r²SCAN+rVV10 predicts that the initially bare amorphous InGaZnO4 surface at an adsorbed HBr coverage of 7.7 nm⁻² (1.16 nm² cell) (remark: a rebuilt layer, which a real surface needn't reach; from a provisional projection; one patch of a glass that a learned potential made) has an initial mean ICOHP of intact Zn–O backbonds, surface Zn later bonded to 1 added Br of -2.09 eV and a post-modification mean ICOHP of surviving back bonds to O at surface Zn bonded to 1 added Br of -1.91 eV.
r²SCAN+rVV10 gives the otherwise clean, siloxane-terminated (0001) surface of α-quartz SiO2 at an adsorbed HF coverage of 0.7 nm⁻² (1.44 nm² cell) (remark: a rebuilt layer, which a real surface needn't reach; from a provisional projection) an initial mean ICOHP of intact Si–O backbonds, surface Si later bonded to 1 added F of -9.12 eV and a post-modification mean ICOHP of surviving back bonds to O at surface Si bonded to 1 added F of -9.06 eV.
r²SCAN+rVV10 gives hydroxylated anatase TiO2(001) (4.7 terminal OH nm⁻²) after exchange of 0.8 OH nm⁻² for Cl (1.28 nm² cell) (remark: a rebuilt layer, which a real surface needn't reach; from a provisional projection) an initial mean ICOHP of intact Ti–O backbonds, surface Ti later bonded to 1 added Cl of -3.67 eV and a post-modification mean ICOHP of surviving back bonds to O at surface Ti bonded to 1 added Cl of -4.12 eV.